hexagonal BN (boron nitride) (P6_3/mmc), temperature: 1600
functional: PET-MAD corrected by r2SCAN, by classical dynamics
linear thermal expansivity α averaged over 300–1600 K in molecular dynamics with a DFT-corrected ML force field: 20.2 ppm/K